According to r2SCAN, MgVO2 (space group Fd-3m) has a magnetic moment of 0.00 Bohr magnetons per atom.

According to r2SCAN+rVV10, trigonal NbSe<sub>4</sub>Sn (space group P312) has a formation energy per atom of -0.70 eV per atom.

At the r2SCAN+U level, Cr4BO8 (space group Pnma) shows a bulk modulus B of 221 GPa.

According to r2SCAN+U, Cr3WO6 (space group R3) has a shear modulus of 97 GPa and a Young's modulus of elasticity of 254 GPa.